With ωB97M-V//ωB97X-D3(BJ), we obtain for the reactant complex of the gas-phase protolysis TaBr4F + HF → TaBr3F2 + HBr (singlet) (remark: not checked against measurements) a ΔH_298 with respect to the isolated reactants of -29.0 kJ mol⁻¹. With optB88-vdW//rev-vdW-DF2, we obtain for CHC on Rh(100) (1.16 nm² surface supercell) (remark: a forced packing, past saturation) an adlayer formation energy per adsorbate at 10.3/nm², with gaseous CH₄ and H₂ as reference states of 3.07 eV and an adlayer formation energy per adsorbate at 11.2/nm², with gaseous CH₄ and H₂ as reference states of 3.33 eV. With DFT-HSE06, we obtain for a silicon-on-hafnium antisite defect next to a phosphorus-for-silicon substitution (Si_Hf–P_Si) in hafnon (HfSiO₄) (charge 0, spin 1/2, about C1 symmetry, nucleus: O with 1 Si at 1.62 Å and 1 Hf at 2.18 Å, 2.3 Å from the atom with the most spin) a ¹⁷O hyperfine coupling (Axx + Ayy + Azz)/3 of -114 MHz, an anisotropic ¹⁷O hyperfine coupling constant b (A∥ = a + 2b) of -9.16 MHz, a ¹⁷O quadrupolar coupling constant CQ of 3.36 MHz, a ηQ of 0.60, a spin-up minus spin-down electron count in the atom's Voronoi cell of 0.073 electrons and a site-projected net spin of s character (PAW sphere) of 0.013 electrons. Calculations on the gas-phase dissociative electron attachment e⁻ + Zr(OMe)3(OSiMe3) → Zr(OMe)2(OSiMe3)⁻ + OCH3 with ωB97M-V//ωB97X-D3(BJ) (remark: not checked against measurements) yield a thermochemical threshold Eth(0 K) of 4.48 eV. Calculations on the Ga vacancy near the interface between Al₂O₃ and Ga-terminated GaAs(001) (0.1 Å deep in GaAs, measured from interface 1 (upper cation-terminated (001) face of GaAs against Al₂O₃), 2 As + 3 O neighbours) with HISS (remark: one site in one model; shallow levels aren't counted; includes a wider rearrangement of the stack; the defect moves or rebonds away from this site) yield a stable defect charge at EF − EV = 0, with EV that of GaAs of 1 e and a stable charge state at the CBM of GaAs of -3 e. With r2SCAN ΔSCF, we obtain for an In atom (neighbours O at 2.08, 2.13, 2.15, 2.25, 2.25 and 2.35 Å; nearest metal Zn at 2.99 Å) in a-In–Ga–Zn–O with cation ratio In:Ga:Zn = 5:1:6 (sample 7, generated by quenching, no defect introduced) (remark: not checked against measurements; a learned potential made the glass) an In 3d chemical shift in binding energy, referenced to the average of all In sites in the defect-free film of -0.04 eV. With DD-RSH-CAM, we obtain for a lead-for-niobium substitution (Pb_Nb) in ζ-Nb₂O₅ (remark: a charge may not be stable; this method missed its lab check on levels) a spectral width of the emission at T = 300 K (e⁻ capture, initial q = 0) of 0.76 eV. With r2SCAN+rVV10 on rescaled rev-vdW-DF2 geometries, we obtain for TiSi₂(131) (C54 structure) with mixed Si/Ti termination and subsurface interstitial F (axes a < b < c, the most weakly bound atom of an adsorbed layer of 9.5 F atoms/nm² (7 per cell), with the others left on the surface, most stable site up to 2.15 Å deep) (remark: the same calculation in rev-vdW-DF2 missed its lab check on pure metals; metastable, as a structure with a displaced host atom lies over 1 eV lower; reference state: metastable, as a structure with a displaced host atom lies lower) an E_rel with respect to F_ads of 3.29 eV. With RPBE//rev-vdW-DF2, we obtain for the bond-breaking step RuCl₂(CO)₃* → RuCl(CO)₃* + Cl* on boron-precovered ruthenium (0001), 23.6 B nm⁻² (1.02 nm² surface supercell) (remark: the layer has a lower arrangement that the search missed; the saddle has no imaginary mode on a rigid slab; the search may have missed a lower arrangement of the layer; further bonds break past the saddle) a transition-state energy referenced to the vapor-phase reactant of -0.93 eV and a change in transition-state energy from the clean surface, with both energies relative to the gas of 1.76 eV. Calculations on Bi substituting for Al in magnesium aluminum oxide spinel with r2SCAN with HSE06 band edges (remark: spin-orbit coupling matters here, and is left out; an unsure finite-size correction; the host's gap may be too narrow) yield a (+2/+1) CTL above the VBM of 2.30 eV, a (+2/+1) CTL below the CBM of 4.88 eV, a (-2/-3) CTL above the VBM of 6.80 eV and a (-2/-3) CTL below the CBM of 0.38 eV. With PBEsol on HSE06 geometries, we obtain for an iron-for-gallium substitution next to a boron-for-gallium substitution (Fe_Ga–B_Ga) in GaN (charge -1, spin 2, about C1 symmetry, nucleus: Fe with 4 N at 2.04 to 2.08 Å, part of the defect and with the most spin) (remark: transition-metal guests' couplings missed their lab check; the orbital term is left out, and may be large) an isotropic ⁵⁷Fe hyperfine coupling constant A_iso of -11.5 MHz and an axial component T of the ⁵⁷Fe hyperfine tensor (A∥ = a_iso + 2T) of -4.83 MHz. Calculations on a magnesium-for-silicon substitution next to a fluorine-for-oxygen substitution (Mg_Si–F_O) in quartz (SiO₂) (space group P3₂21) (net magnetization 0 μB (q = +1), 1 μB (q = 0)) with DFT-r2SCAN (remark: it has rearranged away from the named sites; the spin is unsure; one charge would lose its carrier to a band; from an extrapolated curve; such values missed their lab check) yield a relaxation energy in charge state +1, from the equilibrium geometry of charge state 0 of 1.19 eV.